crystal	symmetry	functional	mean atomic volume [Å³/atom]
Cs2CdCl2Br2	I4/mmm	WC	35.2